fluorinated rutile SnO2(110), with 4.7 terminal F and 4.7 bridging F per nm², etch step *SnF + *O + HF(g) + HF(g) → *SnF-F + *O-H + HF(g) (HF splitting its H-F bond over SnF and O, with a second HF as the proton's relay), 1.29 nm² cell
functional: HSE06-D3(BJ)//r2SCAN+rVV10
remark: not checked against measurements; other bonds change too; sensitive to the slab's thickness; the product isn't quite the equation's
relative energy of the separated products (separated reactants = 0): 1.11 eV
energy change on forming the adsorbed products from the separated reactants: 0.58 eV
desorption energy E$_{des}$ of the volatile product: 0.53 eV